Calculated properties

Formula; Space group; Method; E_form [eV atom⁻¹]
monoclinic NiPdF4; No. 14; r2SCAN+U; -1.85